LAK on r²SCAN geometries predicts that InGaZnO4 (R3m) with Ti on 11.1% of the Ga sites (1.4×10²¹ cm⁻³) (crystal with Ga and Zn in separate layers, periodic array of neutral dopants, at the undoped r2SCAN lattice, no spin-orbit coupling) (remark: not checked against measurements; one dopant per cell can't show mixed charge states) has a number of free electrons per dopant of 1.

HSE06 ΔSCF on r²SCAN+rVV10 geometries predicts that a Cl atom (bonded to Al of the surface) of the adsorbed product of the step MoCl5 → MoCl4* + Cl* on bare (0001) surface of α-Al2O3 (0.73 nm⁻² coverage) (remark: its lab check passed, but had no case like this; the product may have lower forms) has a core-level Cl 2p3/2 binding energy (from the vacuum level of the adsorbate-free surface, calibrated to one measured line) of 203.47 eV.

rev-vdW-DF2 predicts that the dissociation of SiH2N(C(CH3)(NCH(CH3)2))(CH(CH3)2)* into iPr-amd* and SiH2* on Si-terminated NiSi2(111) (iPr-amd: N,N'-diisopropylacetamidinate) (remark: not checked against measurements) has a reaction energy (each species adsorbed separately) of 0.05 eV.

r²SCAN+rVV10 gives HfI4 adsorbed on amorphous MoO3 with an OH density of 4.1 nm⁻², as a model of native Mo oxide (1.46 nm² surface unit cell) (remark: not checked against measurements; includes a rearrangement of the surface; one patch of a glass that a learned potential made) a molecular adsorption energy (negative if bound) of -1.58 eV.

GGA-PBEsol gives an (100)-oriented 180° domain boundary in polar orthorhombic Hf0.5Zr0.5O2, space group Pca2_1 (with the tetragonal pattern kept and the polar layers in register, cations ordered in planes that alternate along c, at -3% biaxial strain across the polar axis) (remark: not checked against measurements) a wall energy of 273.7 mJ/m², a barrier for the whole wall to move one step (with oxygen staying in its cation tetrahedron) of 70.7 mJ/m² and a change in polarization across the wall (with oxygen staying in its cation tetrahedron) of 127.9 μC/cm².

r²SCAN+rVV10 predicts that MoOCl4 on a (2×2)-O overlayer at fcc hollows on Ir(111), θ_O = 1/4 ML (molecular adsorption, coverage 0.98 nm⁻²) (remark: at best metastable, as a reacted form is lower in r2SCAN+rVV10) has a net Bader charge on the adsorbate of -0.39 e and a work function change on adsorption of 0.44 eV.

RPBE//rev-vdW-DF2 gives the reaction Al(C2H5)3* → Al(C2H5)2* + C2H5* on Al/Ni-terminated NiAl(110) precovered with 6.4 Cl per nm² (0.94 nm² cell) (remark: the layer rearranges into a higher form than its reference, and a lower one may exist; the search may have missed a lower arrangement of the layer; it binds differently on the clean surface) an energy of the transition state less that on the clean surface, both relative to the gas of 1.04 eV.

r²SCAN ΔSCF predicts that a N interstitial in β-Ga2O3 (charge +3, atom: O with 1 N at 1.39 Å and 1 Ga at 1.96 Å, 1.4 Å from the defect) (remark: such values missed their lab check; metastable, as the same atoms form a lower defect) has a core-level O 1s binding-energy shift (relative to the same site in the perfect crystal) of 3.62 eV, a core-level O 1s binding-energy shift (relative to the mean over O's sites in the perfect crystal) of 3.40 eV, an initial-state part of the O 1s shift (relative to the same site in the perfect crystal) of 3.64 eV and a final-state (screening) part of the O 1s shift (relative to the same site in the perfect crystal) of -0.02 eV.